First-principles data

GFN1-xTB (tight binding) run on monoclinic Pb₆SSe₅ [C2/m, #12], biaxial ε∥ = +0.5%, (100) plane finished: average volume per atom = 25.5 Å³ per atom
PET-MAD-S 1.6+D3(BJ) (machine-learned potential) run on monoclinic ScClI₂ [C2/m, #12] finished: average volume per atom = 35.7 Å³ per atom
DFT-r2SCAN run on trigonal CdZn₇S₄Se₄ [P3m1, #156] finished: average volume per atom = 21.8 Å³ per atom
DFT-PBEsol run on tetragonal MgAgBi [P4/nmm, #129] finished: average volume per atom = 23.1 Å³ per atom